Simulation summary

formula  space group  system  functional  remark  E$_{vac}$ − E$_{VBM}$ [eV]
NaNiO2  P21/c  (010) surface, 9.0 Å film  HSE06  -  5.03
CuBaPS$_{4}$(100) slab  I$\bar{4}$, no. 82  slab thickness = 16.9 Å  AM05  -  4.77
Ba$_{2}$GeNAs(010) slab  P2$_{1}$/m, no. 11  slab thickness = 4.2 Å  PBEsol  -  2.99
HgPtCs$_{2}$Br$_{6}$(100) slab  I4/mmm, no. 139  slab thickness = 11.7 Å  r²SCAN  -  5.85
diamond cubic Si(311) slab  -  H-terminated 16.4 Å slab  PBEsol  -  4.75
SnBa$_{2}$Te$_{3}$(11$\bar{2}$0) slab  P$\bar{3}$m1, no. 164  slab thickness = 4.8 Å  LDA  -  4.15
SrS3  -  (100) film, about 13 Å thick, with Te for the outermost S  HSE06  -  5.61
Mn$_{2}$CdBr$_{6}$  -  atomically thin sheet  PBEsol  -  5.95
Ca2PbBr6  C2/m  sheet, 1 layer  LDA  -  7.53
MgBa$_{2}$H$_{6}$(111) slab  Fm$\bar{3}$m, no. 225  slab thickness = 4.6 Å  HSE06  -  4.53
ScOBr  Pmmn, no. 59  atomically thin sheet, 3-layer slab  SCAN+rVV10  -  7.62
ScSb$_{5}$Se$_{6}$Te$_{3}$  Cm, no. 8  atomically thin sheet, 2-layer slab  HSE06+D3  doubtful  4.22